Calculated properties

*CH3OH → *CH3O + *H on NiAl(100) (Al-terminated) by RPBE//rev-vdW-DF2 => activation barrier from the adsorbed reactant 0.31 eV, energy of the transition state relative to the gas-phase reactant -0.21 eV
Si2H6* → SiH3SiH2* + H* on Mo(321) precovered with 6.3 I/nm², 1.11 nm² cell by r2SCAN+rVV10//rev-vdW-DF2 (remark: the same calculation in rev-vdW-DF2 missed its lab check on clean surfaces' barriers; the layer rearranges into a higher form than its reference, and a lower one may exist; an adsorbate has partly split; an adsorbed state may be short-lived; it may split as it lands; the saddle is mainly another motion than the bond's breaking) => activation barrier from the adsorbed reactant 0.17 eV
reaction Ir(C2H4)(acac)* → Ir(acac)* + C2H4* on Ir(100), acac: acetylacetonate by RPBE//rev-vdW-DF2 => activation barrier from the adsorbed reactant 1.46 eV
reaction Zr(CH3)2Cp2* → Zr(CH3)Cp2* + CH3* on Si-terminated ZrSi2(021) (axes c < a < b) by optB88-vdW//rev-vdW-DF2 (remark: the same calculation in rev-vdW-DF2 missed its lab check; the saddle is mainly another motion than the bond's breaking) => activation barrier from the adsorbed reactant 0.64 eV, energy of the transition state relative to the gas-phase reactant -0.64 eV